An ordered monolayer of the carboxylic acid C11H5F17O2 (R-COOH → RCOO* + ½ H2, R = 1H,1H,2H,2H-perfluorodecyl) on clean Cu(100) (areal density 2.63 nm⁻², 1-molecule supercell) was studied in rev-vdW-DF2, where its count of tail torsion angles in the gauche state equals 0 per cell, its ⟨N_bonds⟩ (molecule–surface) equals 3 per molecule and its mean molecule–substrate oxygen–copper bond distance equals 2.07 angstrom. An ordered monolayer of the silanetriol C11H26O3Si (O-H* + R-Si(OH)3 → O-Si(OH)2R* + H2O, R = undecyl) on hydroxylated α-Al2O3(0001), with 15.3 bridging OH per nm² (3.41 molecules per nm², 2 per cell) was studied in rev-vdW-DF2 (remark: the silanes aren't cross-linked), where its count of tail torsion angles in the gauche state equals 0 per cell, its ⟨N_bonds⟩ (molecule–surface) equals 1 per molecule and its mean molecule–substrate silicon–oxygen bond distance equals 1.67 angstrom.